DFT results

Crystal, Space group, Theory, Total magnetic moment per atom [μ_B/atom]
Sr7H12F2, P-6, r²SCAN, 0.0